Simulation summary

When Mo3VS6Se2 [P-6m2] is calculated with PBEsol+DMFT, the largest lasting magnetic moment of any d shell in the paramagnetic regime is 0.509 Bohr magnetons and the largest equal-time local magnetic moment of any d shell is 1.845 Bohr magnetons.

We ran PBEsol+DMFT on Ni$_{3}$PdAl$_{4}$ [R3] and found that its largest lasting magnetic moment of any d shell in the paramagnetic regime is 0.015 Bohr magnetons, its largest equal-time local magnetic moment of any d shell is 0.948 Bohr magnetons and its quasiparticle mass renormalisation is 1.138.